Computed values

amorphous SiO₂ surface bearing 4.1 OH groups per nm², reaction AcOH → OAc* + H* (by O-H scission, opening one of the surface's Si-O bonds; AcOH = acetic acid), 1.45 nm² supercell, gas pressure 10 Pa
functional: transition-state theory on r²SCAN+rVV10
remark: this method missed its lab check on sticking probabilities; a lower path may exist; one patch of a glass that a learned potential made; the slab has a lower form; with estimated vibrations
log10(A / s⁻¹) for the reaction from the adsorbed state at 250 °C: 12.2
base-10 logarithm of the unimolecular rate constant from the adsorbed state in s⁻¹ at 250 °C: -2.0

Cu(acac)2 adsorbed on Al-terminated θ-CuAl2(001) precovered with 21.9 Cu per nm², 1.83 nm² cell, acac: acetylacetonate
functional: RPBE//rev-vdW-DF2
remark: the same calculation in rev-vdW-DF2 missed its lab check on clean surfaces; the surface itself rearranges; the layer rearranges into a lower form than its reference; an adsorbed state may be short-lived; it may split as it lands; the layer is metastable
surface binding energy of the adsorbate, E_b (negative if bound): -0.84 eV

Si(100)-(2×1), with one Cl on each dimer atom, reaction MoO2Cl2 → MoO2Cl2(Cl)* (in which the surface's Si-Cl bond parts, with what it took from the surface in brackets), 1.18 nm² cell, gas at 10 Pa
functional: transition-state theory on optB88-vdW//r²SCAN+rVV10
remark: r2SCAN+rVV10 missed its lab check on sticking probabilities
Arrhenius activation energy at 250 °C, relative to the adsorbed state: 0.45 eV
base-10 logarithm of the unimolecular rate constant from the adsorbed state in s⁻¹ at 250 °C: 6.6
log10 of the reverse rate constant in s⁻¹ at 250 °C: 6.8
log10 of the site-normalised forward rate (s⁻¹) at 250 °C, reverse step neglected: -2.8

heavily arsenic-doped Si₃Ge (P-4m2) with 4.17% silicon-site substitution (1.5×10²¹ cm⁻³), ordered alloy, periodic array of neutral dopants, site beside 2 Si and 2 Ge, at the undoped r2SCAN lattice, site symmetry mm2, no spin-orbit coupling
functional: r2SCAN
remark: the same calculation in HSE06 missed its lab check; another form is close in energy, and other methods may prefer it
calculated shift in bandgap energy from the undoped to the doped crystal (host-like band edges): 0.034 eV

reaction RuO(dmpd)* → RuO* + dmpd* on Ru(0001), dmpd: 2,4-dimethylpentadienyl
functional: harmonic transition-state theory on r²SCAN+rVV10//rev-vdW-DF2
remark: the same calculation in rev-vdW-DF2 missed its lab check on barriers; the barrier may be far too high, as the path may not begin at the reactant's lowest pose; an earlier saddle may be higher
decadic logarithm of the forward rate coefficient in s⁻¹ at 200 °C: 1.3
decadic logarithm of the forward rate coefficient in s⁻¹ at 300 °C: 3.3
decadic logarithm of the forward rate coefficient in s⁻¹ at 400 °C: 4.7
lg(k_rev/s⁻¹) at 300 °C, site-normalised, unit coverages: 2.6

gaseous BMe3(NH3)
functional: PBE0-D3(BJ)
r(B-C) between the central atom and the ligand: 1.615 Å
r(B-N) between the central atom and the ligand: 1.670 Å
q(B) of the central atom, IAO: 0.21 e
Bader charge of the central B atom: 1.97 e

atomic I adsorbed on Si-terminated hexagonal MoSi2(10-11)
functional: r²SCAN+rVV10//rev-vdW-DF2
remark: the same calculation in rev-vdW-DF2 missed its lab check on binding energies; the surface itself rearranges
ΔG_ads (harmonic approximation, 200 °C, 10 Pa): -1.79 eV
ΔG_ads (harmonic approximation, 300 °C, 10 Pa): -1.58 eV
ΔG_ads (harmonic approximation, 400 °C, 10 Pa): -1.37 eV

the aqueous reaction H2O2 + Hf(NH2)3(NHHf(NH2)3) → Hf(NH2)4 + Hf(NH2)3(OOH), undissociated molecules at 1 mol/L in pure water, no explicit solvent
functional: DLPNO-CCSD(T)/CBS//B3LYP-D4 plus ωB97M-V/SMD solvation
remark: checked against only a few measurements
G(products) − G(reactants) at 25 °C: -64.0 kJ mol⁻¹

InGaZnO₄ (amorphous, low density, 4.75 g/cm³), O atom (of a hydroxyl; neighbours Zn at 2.11 Å (which has 4 O), In at 2.24 Å (5 O), Zn at 2.25 Å (4 O); H at 0.975 Å; 0.98 Å from the defect) at interstitial H (charge +1; as a hydroxyl; nearest metals Zn at 2.4 Å, Zn at 2.4 Å, Ga at 2.7 Å, In at 2.9 Å and Zn at 3.4 Å)
functional: HSE06 ΔSCF on r²SCAN geometries
remark: a learned potential made the glass; without the cell's charged background, about 0.2 eV higher per unit of positive charge
O 1s chemical shift in binding energy, referenced to the average of all O sites in the defect-free film: 1.41 eV

Ge(110) with a single hydrogen atom chemisorbed on each first-layer germanium atom, etch step (*Ge)(*GeH)2GeH + HCl(g) → (*Ge)(*GeH)2GeCl + H2(g) (HCl replacing H), periodic slab with a lateral area of 1.36 nm²
functional: rev-vdW-DF2//r²SCAN+rVV10
remark: not checked against measurements
adsorption energy E_ads before reaction (negative = exothermic): -0.16 eV
ΔE (separated reactants → separated products): -0.76 eV

clean NiSi(010) surface (indexed in Pnma with b as the shortest axis), surface Ni atom (bonded to 6 Si, and to Zn of the adsorbate; 1.3 Å below the adsorbate-free surface's top heavy atom) beside reacted ZnMe2 (split into CH3Zn (on Ni and Si) and CH3 (on Si)), at a coverage of 0.89/nm²
functional: r²SCAN ΔSCF on r²SCAN+rVV10 geometries
remark: its lab check passed, but had no case like this; the thin slab distorts; the surface is metastable, as it has a lower form; other products may be lower
Ni 2p3/2 core-level shift with respect to the substrate line: -0.45 eV
initial-state Ni 2p3/2 chemical shift referenced to the substrate signal: -0.33 eV
final-state relaxation term in BE(Ni 2p3/2) − BE(substrate Ni 2p3/2): -0.12 eV

MgO in Fm-3m, C on O's site
functional: DD-RSH-CAM
nearest-neighbour C–O distance, charge state +6: 1.26 Å
Δr(C) from the lattice site, q = +6: 2.08 Å
nearest-neighbour C–O distance, charge state +4: 1.43 Å
Δr(C) from the lattice site, q = +4: 1.78 Å
nearest-neighbour C–Mg distance, charge state +1: 2.27 Å
Δr(C) from the lattice site, q = +1: 0.00 Å

the reaction 1/2 Rh(s) + H2O2(g) → 1/2 RhO2(s) + H2O(g)
functional: rev-vdW-DF2
remark: not checked against measurements
ΔE_el for the reaction: -2.43 eV
Δ_rG at 200 °C, p_i = 1 bar for every gas: -2.30 eV
Δ_rG at 300 °C, p_i = 1 bar for every gas: -2.27 eV
Δ_rG at 400 °C, p_i = 1 bar for every gas: -2.24 eV

the reaction AlCl2I* → AlClI* + Cl* on Al/Ir-terminated IrAl(110)
functional: harmonic transition-state theory on rev-vdW-DF2
remark: this method missed its lab check on barriers; the saddle has no imaginary mode on a rigid slab; the saddle is mainly another motion than the bond's breaking
decadic logarithm of the forward rate coefficient in s⁻¹ at 200 °C: 7.8
decadic logarithm of the forward rate coefficient in s⁻¹ at 300 °C: 8.6
decadic logarithm of the forward rate coefficient in s⁻¹ at 400 °C: 9.2
lg(k_rev/s⁻¹) at 300 °C, site-normalised, unit coverages: 11.3
log10 of the reactive uptake coefficient per gas-surface collision at T = 300 °C: 0.0

gaseous TiHCl⁻, quartet, anion of: chlorohydridotitanium
functional: ωB97M-V//ωB97X-D3(BJ)
remark: a ground state's spin is unsure
electronic energy of the doublet relative to the quartet: -0.10 eV

single Ag adatom at a close-packed step of Mo(110)
functional: transition-state theory on RPBE with r²SCAN+rVV10's prefactor
remark: the same calculation in r2SCAN+rVV10 missed its lab check on barriers; only a scale, as the barrier is under 3 kT
Γ_hop per path on the terrace at 250 °C: 3.9e+10 s⁻¹
Γ_hop per path on the terrace at 400 °C: 7.3e+10 s⁻¹

gas-phase dissociative electron attachment e⁻ + MoO(NMe2) → Mo(NMe2)⁻ + O
functional: B2GP-PLYP-D3(BJ)//ωB97X-D3(BJ)
remark: not checked against measurements; spin-contaminated
thermochemical threshold at 0 K: 6.39 eV

reaction Ru(chd)(CO)2* → Ru(chd)(CO)* + CO* on Ru/Si-terminated CsCl-type RuSi(110), chd: 1,3-cyclohexadiene
functional: RPBE//rev-vdW-DF2
remark: this method puts whole depositions too far uphill
reaction energy with each species adsorbed separately: -0.69 eV

wurtzite GaN doped with 25% Sc on the cation sites, with the dopants aligned in continuous columns along the c axis, Ga₃₆Sc₁₂N₄₈ periodic cell, no epitaxial constraint, relaxed lattice
functional: r2SCAN
remark: the same calculation in HSE06 missed its lab check
calculated band gap (counting any defect levels): 2.85 eV

B segregant at the Ti-terminated Ru(0001)/TiN(111) coincidence interface, area per solute 1.01 nm², supercell with 16:13 surface cells, rotation angle 13.9°, in-plane strains in TiN of 0.3% and 0.3%
functional: r2SCAN
remark: not checked against measurements; an idealized interface, with no sites tried inside the TiN
lowest segregation energy, referenced to an interstitial site in bulk Ru (negative values favour segregation): -1.11 eV

(Mg, Si)-codoped w-GaN with Mg on 16.7% and Si on 16.7% of cation sites, (0001) film, equibiaxial strain +2%, one SQS realization, cell contents Ga₃₂Mg₈Si₈N₄₈
functional: LDA
remark: not checked against measurements
cell length a: 3.206 Å
cell length c: 5.035 Å

amorphous indium gallium zinc oxide (In:Ga:Zn = 1:1:4 in atomic ratio) with interstitial hydrogen, realization no. 1 of the 156-atom cell
functional: HSE06 (relaxed in HSE06) + transition-state theory with r²SCAN prefactors
remark: a learned potential made the glass; the activation energy is too high, to judge by measurements
defect diffusivity at 100 °C in charge state +1, as log10(D in cm²/s): -15.9
defect diffusivity at 200 °C in charge state +1, as log10(D in cm²/s): -12.8
defect diffusivity at 300 °C in charge state +1, as log10(D in cm²/s): -10.8
defect diffusivity at 400 °C in charge state +1, as log10(D in cm²/s): -9.4

amorphous HfO2 with 6.7 OH per nm², reaction O-H* + HfCp2Me2 → O-Hf(C5H5)Me2* + CpH (HfCp2Me2 = bis(cyclopentadienyl)dimethylhafnium) at a full inhibitor layer of butanethiol (bound by BuSH + OH* → C4H9S* + H2O; 3.3 per nm²), 1.19 nm² cell
functional: ωB97M-V//r²SCAN+rVV10
remark: not checked against measurements; a surface atom is drawn up, over an unknown barrier; one patch of a glass that a learned potential made; the separated products may be too high
ΔE_rxn (separated reactants → separated products): 1.03 eV

electron-induced heterolytic cleavage CFClI → CClI⁺ + F⁻ in the gas phase
functional: r²SCAN-D4//ωB97X-D3(BJ)
remark: not checked against measurements
thermochemical threshold at 0 K: 9.52 eV